r²SCAN predicts that a Ga atom (bonded to 4 O; 2.75 Å from the defect) at interstitial H (charge -1; as H on metal; nearest metals Ga at 1.6 Å, In at 2.1 Å, Ga at 2.8 Å, Ga at 2.8 Å and Ga at 2.8 Å) in amorphous In-Ga mixed oxide with a molar In-to-Ga ratio of 1:2 (remark: such values missed their lab check; a learned potential made the glass; usually not the lowest form at this charge) has a nuclear quadrupole coupling constant C_Q of ⁷¹Ga of 25.7 MHz and an asymmetry η_Q of the quadrupole coupling tensor of 0.07.
r²SCAN predicts that a Ga atom (with a share of the trapped electrons; neighbours O at 1.86, 1.95 and 1.97 Å; nearest metal In at 2.62 Å; 1.04 Å from the defect) at an O vacancy (charge 0; the missing O was bonded to 2 In and 2 Ga; nearest metals Ga at 1.0 Å, Ga at 2.2 Å, In at 2.2 Å, In at 2.8 Å and Ga at 3.2 Å) in amorphous In-Ga oxide (In:Ga = 1:5) (remark: such values missed their lab check; a learned potential made the glass) has a nuclear quadrupole coupling constant C_Q of ⁷¹Ga of -17.9 MHz and an asymmetry η_Q of the quadrupole coupling tensor of 0.89.
LAK on r²SCAN geometries predicts that a Ga atom (bonded to 5 O at 1.86 to 2.08 Å) in amorphous Ga-Zn mixed oxide with a molar Ga-to-Zn ratio of 5:1 (pristine, quenched model 5) (remark: such values missed their lab check; a learned potential made the glass) has a nuclear quadrupole coupling constant C_Q of ⁷¹Ga of -19.4 MHz.
r²SCAN gives a Ga atom (bonded to 5 O; 3.42 Å from the defect) at an O vacancy (charge 0; the missing O was bonded to 3 Ga; nearest metals Ga at 1.6 Å, Ga at 1.7 Å, Ga at 1.8 Å, Ga at 3.2 Å and Ga at 3.4 Å) in amorphous Ga2O3 (remark: such values missed their lab check; a learned potential made the glass) a nuclear quadrupole coupling constant C_Q of ⁷¹Ga of -11.7 MHz and an asymmetry η_Q of the quadrupole coupling tensor of 0.28.
r²SCAN predicts that a Ga atom (bonded to 5 O; 3.50 Å from the defect) at an O vacancy holding one H (charge -1; as H on metal; the missing O was bonded to 2 Ga and 2 Zn; nearest metals Ga at 1.6 Å, Ga at 2.1 Å, Zn at 2.4 Å, Zn at 3.3 Å and Zn at 3.4 Å) in amorphous Ga-Zn oxide (Ga:Zn = 2:1) (remark: such values missed their lab check; a learned potential made the glass; metals trap two of the electrons; includes a lasting rearrangement of the glass; the sign means little, as η is near 1) has a nuclear quadrupole coupling constant C_Q of ⁷¹Ga of -11.3 MHz and an asymmetry η_Q of the quadrupole coupling tensor of 0.96.
r²SCAN gives a Ga atom (bonded to 4 O; 3.26 Å from the defect) at an O vacancy (charge +2; the missing O was bonded to 2 In and 1 Ga; nearest metals In at 2.3 Å, Ga at 2.7 Å, In at 2.8 Å, Ga at 3.1 Å and Ga at 3.3 Å) in amorphous oxide with a metal composition of In:Ga:Zn = 1:4:1 (remark: such values missed their lab check; a learned potential made the glass) a nuclear quadrupole coupling constant C_Q of ⁷¹Ga of 18.0 MHz and an asymmetry η_Q of the quadrupole coupling tensor of 0.17.
LAK on r²SCAN geometries predicts that a Ga atom (bonded to 4 O at 1.81 to 1.88 Å) in amorphous oxide with a metal composition of In:Ga:Zn = 2:3:1 (pristine, quenched model 6) (remark: such values missed their lab check; a learned potential made the glass) has a nuclear quadrupole coupling constant C_Q of ⁷¹Ga of 10.5 MHz.
LAK on r²SCAN geometries gives a Ga atom (bonded to 4 O; 2.47 Å from the defect) at an O vacancy (charge +2; the missing O was bonded to 3 In and 1 Ga; nearest metals In at 2.4 Å, Ga at 2.5 Å, In at 2.5 Å, In at 2.6 Å and Ga at 3.3 Å) in amorphous In-Ga mixed oxide with a molar In-to-Ga ratio of 2:1 (remark: such values missed their lab check; a learned potential made the glass; includes a lasting rearrangement of the glass; the sign means little, as η is near 1) a nuclear quadrupole coupling constant C_Q of ⁷¹Ga of 14.8 MHz.